Calculations on KSr3BiO6 in R-3c (element: Sr) with r²SCAN, harmonic yield a square root of the one-axis MSD of strontium atoms at 298 K calculated with the r²SCAN functional of 0.09 Å.